Calculated properties

Task: estimate the RPBE on rescaled r2SCAN geometries result for (111) cleavage with Bi replacing Al atoms at the fracture plane in aluminum (space group Fm-3m, #225) (3.63 Bi per nm² or 1 per 4 primitive cells of the plane, neutral cell, cut between atomic planes 2.30 Å apart) (remark: not checked against measurements; the guests' form in the crystal is probably only metastable).
Answer: relaxed W_sep (total for the two surfaces) 0.396 J/m²

Task: estimate the r2SCAN+rVV10 result for dichlorobis(cyclopentadienyl)hafnium adsorbed on a full inhibitor layer of acetic acid (bound by AcOH + OH* → C2H3O2* + H2O; 3.4 per nm²), less one molecule per cell, on a-SiO2 (4.1 OH/nm²) (1.45 nm² cell) (remark: not checked against measurements; one patch of a glass that a learned potential made; the slab has a lower form).
Answer: adsorption energy for molecular (undissociated) adsorption, negative if favourable -0.95 eV

Q: What does r2SCAN meta-GGA give for an O atom (bonded to 4 In; 3.34 Å from the defect) at an O vacancy (charge 0; the missing O was bonded to 3 In; nearest metals In at 1.8 Å, In at 1.8 Å, In at 2.5 Å, In at 3.4 Å and In at 3.7 Å) in amorphous In2O3 (remark: not checked against measurements; a learned potential made the glass; with the core hole its sign may differ)?
A: The initial-state O 1s binding energy relative to the average for oxygen in the defect-free film is 0.27 eV and the initial-state O 1s core-level binding energy shift relative to the same atom in the defect-free structure is -0.11 eV.

Q: What does rev-vdW-DF2//r2SCAN+rVV10 give for the reaction MoO2Cl2 → MoO2Cl* + Cl* at a full inhibitor layer of trimethoxy(propyl)silane (bound by Si(nPr)(OMe)3 + H* → SiC5H13O2* + CH4O; 2.5 per nm²), less one molecule per cell, on a-HfO2 (6.7 OH/nm²) (1.19 nm² cell) (remark: not checked against measurements; from a constrained structure, not a true saddle; one patch of a glass that a learned potential made)?
A: The E_TS relative to the separated reactants is -0.88 eV, the activation barrier from the adsorbed state is 0.39 eV and the ΔE_TS, inhibited minus uninhibited surface, each at its best site is 0.47 eV.

Q: What does r2SCAN+rVV10 give for the reaction Hf(NEtMe)4 → Hf(NEtMe)3* + NEtMe* (Hf(NEtMe)4 = tetrakis(ethylmethylamido)hafnium) at a full inhibitor layer of acetylacetone (enol) (bound by Hacac → C5H7O2* + ½ H2; 2.7 per nm²), less one molecule per cell, on clean (111) facet of Cu (1.48 nm² cell) (remark: not checked against measurements; an unconfirmed saddle; the inhibitors move aside, over an unknown barrier)?
A: The E_TS relative to the separated reactants is 0.03 eV, the activation barrier from the adsorbed state is 1.20 eV and the ΔE_TS, inhibited minus uninhibited surface, each at its best site is 1.55 eV.

Q: What does RPBE give for S substituting for Al at the Σ3 (111)[1-10] symmetric tilt grain boundary in NiAl with the CsCl structure (one solute atom per 0.57 nm²) (remark: not checked against measurements)?
A: The Rice-Wang strengthening energy per solute atom (positive = strengthening, negative = embrittling), solute left at its as-cleaved site is -1.88 eV.

Task: estimate the a collision-limit estimate on CCSD(T)//PBE0-D3(BJ) result for the gas-phase reaction Ge(NMe2)2(OH)2 → Ge(NMe2)2(OH) + OH (remark: not checked against measurements).
Answer: log10 of an upper bound on the high-pressure rate constant in s⁻¹ at 200 °C -30.0, log10 of an upper bound on the high-pressure rate constant in s⁻¹ at 300 °C -21.5 and log10 of an upper bound on the high-pressure rate constant in s⁻¹ at 400 °C -15.6

Task: estimate the optB88-vdW//rev-vdW-DF2 result for the step NH3* + F* → NH2* + HF* on NiSi2(111) with Si termination (remark: the same calculation in rev-vdW-DF2 missed its lab check; no saddle was found on the path; the top lies below the separated reactants or products).
Answer: forward barrier on the proposed reaction coordinate, measured from the reactants adsorbed apart from each other 0.98 eV

Q: What does HSE06-D3(BJ)//r2SCAN+rVV10 give for the reaction BH3(g) + H* → BH2* + H2(g) (exchange with a surface group; the two bonds swap partners) at a surface Si atom on H-covered Si(110) (1.25 nm² cell) (remark: not checked against measurements)?
A: The E_ads before reaction (negative = bound) is -0.88 eV, the reaction energy from separated reactants to separated products is 0.07 eV, the product-complex energy relative to the separated reactants (products adsorbed, not yet desorbed) is 0.01 eV and the product desorption energy is 0.06 eV.

Q: What does RPBE//rev-vdW-DF2 give for Al(N(CH3)2)(CH3) adsorbed on Mo(110) (remark: the same calculation in rev-vdW-DF2 missed its lab check)?
A: The formation energy ΔE_f with respect to solid aluminum and gaseous CH4, NH3 and H2 is 1.68 eV.

Q: What does DD-r2SCAN give for Cl on O's site next to interstitial H in monoclinic ZrO2 (space group P21/c) (in its lowest form at each charge) (remark: not checked against measurements)?
A: The ε(1−/0) − E_v is 5.41 eV, the shift per unit pressure of the (0/-1) defect level measured from the valence band edge, E_T − E_V is 21 meV/GPa and the d(E_C − E_T)/dp, 0/-1 level is -19 meV/GPa.

Task: estimate the r2SCAN meta-GGA result for zinc-site lithium complexed with oxygen-site nitrogen in IGZO (space group P2/m, #10) (with its cations ordered, in its lowest form at each charge) (remark: its two charges lie on unlike sites or axes; not checked against measurements).
Answer: ε(1−/3+) − E_v 0.26 eV, shift per unit pressure of the (+3/-1) defect level measured from the valence band edge, E_T − E_V -25 meV/GPa and d(E_C − E_T)/dp, +3/-1 level 45 meV/GPa